Computed values

We ran r2SCAN meta-GGA on triclinic As3 Ca4 Na1 (P1) and found that its net magnetization is 0.00 Bohr magnetons per atom.
When tetragonal Au1 In1 Mg1 (P42/mmc) is calculated with r2SCAN meta-GGA, the net magnetization is 0.00 Bohr magnetons per atom.
When Tl3BiTe3 (R3c) is calculated with r2SCAN+rVV10, the net magnetization is 0.00 Bohr magnetons per atom.
When rhombohedral B3 O11 Si2 V2 (R32) is calculated with DFT (PBE), the net magnetization is 0.28 Bohr magnetons per atom.
When monoclinic Li1 O2 V1 (Cm) is calculated with r2SCAN meta-GGA, the net magnetization is 0.00 Bohr magnetons per atom.
We ran DFT (PBE) on alpha-GaGeTe and found that its net magnetization is 0.00 Bohr magnetons per atom.
We ran r2SCAN+U on Rb7Fe2F11 (C2/c) and found that its net magnetization is 0.00 Bohr magnetons per atom.
When orthorhombic H1 O2 V1 (Pna21) is calculated with r2SCAN+rVV10, the net magnetization is 0.50 Bohr magnetons per atom.
When hexagonal Cs1 Ta1 Te3 (P63/mmc) is calculated with HSEsol, the net magnetization is 0.00 Bohr magnetons per atom.
We ran DFT (PBE) on LaAlS3 (Pnma) and found that its net magnetization is 0.00 Bohr magnetons per atom.
We ran r2SCAN+rVV10 on Pb3(PO4)2 (C2) and found that its net magnetization is 0.00 Bohr magnetons per atom.
We ran r2SCAN+rVV10 on monoclinic F2 Ir1 O2 (P21/c) and found that its net magnetization is 0.00 Bohr magnetons per atom.
When trigonal Mg7 Sb7 Sm2 (P-3m1) is calculated with r2SCAN meta-GGA (remark: 4f moments left out), the net magnetization is 0.00 Bohr magnetons per atom.
When Ta3Mn8Al5 (Pm-3m) is calculated with r2SCAN meta-GGA, the net magnetization is 1.33 Bohr magnetons per atom.
We ran r2SCANh on Li7N2F (Cmmm) and found that its net magnetization is 0.00 Bohr magnetons per atom.
We ran r2SCAN meta-GGA on MnRuIr (P4/mmm) and found that its net magnetization is 0.00 Bohr magnetons per atom.
When orthorhombic Ba1 Li3 Na1 Te3 (Pmm2) is calculated with DFT (PBEsol), the net magnetization is 0.00 Bohr magnetons per atom.
When CaMnS2 (R-3m) is calculated with r2SCAN meta-GGA, the net magnetization is 0.00 Bohr magnetons per atom.
We ran r2SCAN+rVV10 on trigonal Rb3 S4 Te2 Y3 (P-3m1) and found that its net magnetization is 0.00 Bohr magnetons per atom.
We ran r2SCAN meta-GGA on tetragonal Mn2 Re1 Ti5 (I4/mmm) and found that its net magnetization is 0.11 Bohr magnetons per atom.
When gamma-MnO(OH) (P21/c) is calculated with r2SCAN+U, the net magnetization is 0.00 Bohr magnetons per atom.
When tetragonal Ir1 O6 Ru2 (P42/mnm) is calculated with DFT (PBE), the net magnetization is 0.00 Bohr magnetons per atom.
When orthorhombic Ca2 Cd1 Pd2 (Immm) is calculated with r2SCAN meta-GGA, the net magnetization is 0.00 Bohr magnetons per atom.
We ran r2SCAN+rVV10 on monoclinic Cr1 Li1 O6 Si2 (C2/c) and found that its net magnetization is 0.00 Bohr magnetons per atom.